HSE06 run on RaMgBiH in P3m1, #156 finished: ΔHf = -0.70 eV/atom
AM05 run on CsCd4Bi3 in P4/mmm, +1.2% uniaxial strain along [110] finished: atomic volume = 33.5 A^3/atom